[PBEsol on HSE06 geometries] InGaZnO4 (IGZO) (No. 10), Co_Ga, Ga and Zn ordered in rows, charge 0, spin 2, about Cs symmetry, nucleus: Zn with 4 O at 1.98 to 2.01 Å, 3.34 Å from the atom with the most spin, mean of 2 alike: eQV_zz/h (⁶⁷Zn) = -6.30 MHz, Voronoi spin population of the atom = 0.014 electrons
[rev-vdW-DF2] surface reaction COOH_ads → CO_ads + OH_ads on tetragonal MoSi2(112), Si termination (remark: this method missed its lab check): intrinsic activation energy of the surface step, from the adsorbed reactant = 0.69 eV
[LAK on r2SCAN geometries] β-Ga2O3 (space group C2/m) doped with 3.2×10²¹ cm⁻³ Sn (8.33% substitution on the Ga sublattice), ordered array of neutral impurities, 6 nearest-neighbor O, pure host's r2SCAN lattice, local symmetry Cs, spin-orbit coupling neglected (remark: the same calculation in HSE06 missed its lab check): Burstein–Moss shift ΔEBM (undoped host, rigid bands, same electron concentration) = 1.893 eV, electron optical mass (pristine host, rigid-band model, same carrier concentration) = 0.587 m₀, unscreened plasma frequency ħω_p (rigid-band model of the undoped host, same electron density) = 2.73 eV
[PBEsol on rescaled r2SCAN geometries (VASP)] Ge (germanium) (No. 227), Te_Ge at the (111) intrinsic stacking fault, in the q = 0 charge state (remark: not checked against measurements; the reference site may not be converged; the charge may not stay on the guest; a lower structure may be missing): E_seg at the site nearest the fault plane, negative for binding = -0.314 eV